Simulation summary

Compound & Symmetry & System & Method & Remark & Result \\
\hline
Ti4NiBe & Cmmm & - & r²SCAN+rVV10 & - & magnetic moment 0.00 μB/atom \\
PbCd2O4 & Pbam & - & r²SCAN+rVV10 & - & density 8.89 g/cm³; energy above competing phases -17 meV/atom; cohesive energy 3.69 eV/atom \\
KNi$_{2}$F$_{5}$ & C2/m & - & hybrid DFT (HSE06) & - & calculated least direct gap 6.24 eV \\
PrAuPb & P6$_{3}$/mmc & - & DFT (PBEsol) & - & PBEsol gap of the bands other than f, at the valence in the Hubbard-I limit 0.0 eV \\
RbGd$_{2}$AuO$_{5}$ & P4/mbm & - & DFT (PBE) & - & volume 15.0 Å³/atom \\
Na$_{2}$C$_{3}$O$_{7}$ & C2 & - & hybrid DFT (HSE06) & - & formation energy -1.52 eV/atom \\
lanthanum copper oxytelluride & P4/nmm & - & DFT (r2SCAN) & - & magnetic moment 0.00 μB/atom \\
Sm$_{4}$Tl$_{3}$Si$_{2}$ & Cmmm & - & DFT (r2SCAN) & 4f levels left out & calculated band gap 0.00 eV \\
LaHCl$_{2}$ & P6$_{3}$/mmc & - & hybrid DFT (HSE06) & - & volume 25.6 Å³/atom \\
CuGaF6 & P321 & - & DFT (PBE) & - & largest atomic moment 0.97 μB; magnetisation 0.00 T; lead of parallel spins over the best other order -203 meV per magnetic atom \\
Au$_{2}$Ga$_{2}$Bi & P6$_{3}$/mmc & - & DFT (r2SCAN) & - & shear modulus 16 GPa; Young's modulus 46 GPa \\
Li$_{4}$BeN$_{2}$ & R$\bar{3}$m & compare: mixture & BEEF-vdW against the same mixture & - & energy in BEEF-vdW above the mixture of its competing phases -15 meV per atom \\